hexagonal NbSiC2 [P63mc], at 5 GPa | PBE | electronic DOS in a window of about ±0.2 eV centered on the Fermi energy 0.415 states/eV per atom
tetragonal Ba122, (001) plane strained biaxially by +2.4%, remaining dimensions unchanged | LDA | electronic DOS in a window of about ±0.2 eV centered on the Fermi energy 0.608 states/eV per atom
orthorhombic lithium monosilicide [Immm] | PW91 | electronic DOS in a window of about ±0.2 eV centered on the Fermi energy 0.185 states/eV per atom | ⟨vF⟩ 6.567 10⁵ m/s
Ga3AlN3P [P3m1] | PBE | electronic DOS in a window of about ±0.2 eV centered on the Fermi energy 0.059 states/eV per atom
orthorhombic La2IrAuSi2 [Imm2], +3% [100] uniaxial strain, lateral dimensions fixed | PBEsol | electronic DOS in a window of about ±0.2 eV centered on the Fermi energy 0.662 states/eV per atom | E_strained − E_unstrained 8.890 meV atom⁻¹ | stress along the uniaxial loading direction (positive for tension) 4.372 GPa
SiSn [I-4m2] | WC | electronic DOS in a window of about ±0.2 eV centered on the Fermi energy 0.421 states/eV per atom | ⟨vF⟩ 12.05 10⁵ m/s
NiZnInSb [P3m1], +1.5% biaxial strain in the (0001) plane, other dimensions held | PBEsol | electronic DOS in a window of about ±0.2 eV centered on the Fermi energy 0.409 states/eV per atom | ⟨vF⟩ 7.451 10⁵ m/s | E_strained − E_unstrained 5.354 meV atom⁻¹ | mean biaxial stress (tension positive) 2.757 GPa
orthorhombic YGa3N4 [Cmmm] | PBE (remark: doubtful) | electronic DOS in a window of about ±0.2 eV centered on the Fermi energy 0.051 states/eV per atom
tetragonal YNi2Si2 [I4/mmm], at 2 GPa | PBEsol | electronic DOS in a window of about ±0.2 eV centered on the Fermi energy 0.601 states/eV per atom
cubic CaIr2 [Fd-3m], using the SrIr2 cell parameters | WC | electronic DOS in a window of about ±0.2 eV centered on the Fermi energy 1.110 states/eV per atom
tetragonal Mg2Co3Cu3C2 [P-4m2] | WC | electronic DOS in a window of about ±0.2 eV centered on the Fermi energy 0.604 states/eV per atom
tetragonal La3Si2 [P4/mbm], under biaxial strain of -0.5% in the (110) plane | PBE | electronic DOS in a window of about ±0.2 eV centered on the Fermi energy 1.112 states/eV per atom | E_strained − E_unstrained 0.298 meV atom⁻¹ | mean biaxial stress (tension positive) -0.374 GPa
hexagonal Ti4HgPbC2 [P-6m2], under biaxial strain of +0.5% in the (11-20) plane | revPBE | electronic DOS in a window of about ±0.2 eV centered on the Fermi energy 0.395 states/eV per atom
orthorhombic Fe2Pt3Ni3 [Pmm2] | PBE | electronic DOS in a window of about ±0.2 eV centered on the Fermi energy 0.834 states/eV per atom | spin polarization around the Fermi energy -55.71 % | maximum spin magnetic moment on a single atom 3.041 Bohr magnetons
1T-chromium diselenide, under biaxial strain of -3% in the (0001) plane | vdW-DF-cx | electronic DOS in a window of about ±0.2 eV centered on the Fermi energy 0.586 states/eV per atom | ⟨vF⟩ 3.465 10⁵ m/s | spin polarization around the Fermi energy 75.44 % | maximum spin magnetic moment on a single atom 2.398 Bohr magnetons
orthorhombic Ti3Al5 [Pmmm], (010) plane strained biaxially by +3%, remaining dimensions unchanged | PBE | electronic DOS in a window of about ±0.2 eV centered on the Fermi energy 0.638 states/eV per atom